Calculated properties

At the HSE level, CoIrRhV (space group Pmmm) shows a volume of 12.5 Å³/atom.
At the r2SCAN+D3(BJ) level, S2TeZr (space group Pm) shows a volume of 24.0 Å³/atom.